underdense amorphous InGaZnO₄ of density 5.53 g/cm³, In atom (with a share of the trapped electrons; neighbours O at 2.11, 2.17, 2.21 and 2.54 Å; nearest metal Zn at 2.73 Å; 1.75 Å from the defect) at an O vacancy holding one H (charge -1; as H on metal; the missing O was bonded to 3 In and 1 Ga; nearest metals Zn at 1.4 Å, In at 1.8 Å, In at 2.3 Å, Ga at 3.0 Å and Ga at 3.5 Å)
functional: LAK ΔSCF on r2SCAN geometries
remark: not checked against measurements; a learned potential made the glass; metals trap two of the electrons, and in HSE06 such forms are almost never as stable as charge +1; includes a lasting rearrangement of the glass; without the cell's charged background, about 0.2 eV higher per unit of positive charge
E_B(In 3d) − ⟨E_B(In 3d, defect-free film)⟩: -0.20 eV

scission of a ring bond in cyclo[C(CH₂CH₃)(O)CHCHCHCH]*, yielding CH₃CH₂C(O)CHCHCHCH*, on Ni(111)
functional: r2SCAN+rVV10//rev-vdW-DF2
remark: not checked against measurements
ΔE_rxn (species adsorbed separately): -0.34 eV

the gas-phase dissociation Hf(NMe2)2(OiPr)⁺ → Hf(NMe2)2 + OiPr⁺ (rearranged)
functional: ωB97M-V//ωB97X-D3(BJ)
remark: not checked against measurements
energy of dissociation at 0 K: 5.13 eV

attack by HF₂⁻(aq) on the SiON model cluster Si(OSiH₃)₂(NH₂)-OSiH₃ with rupture of the Si–O bond, 1 M etchant, 3 more waters treated explicitly, associative channel
functional: PBE0-D3(BJ)/SMD//B3LYP-D4
remark: this method missed its lab check; in ωB97M-V/SMD it lies below a neighboring minimum, so is no barrier from that side
activation free energy from the separated reactants to the first transition state (Si–F bond formation) at 25 °C: 48.0 kJ mol⁻¹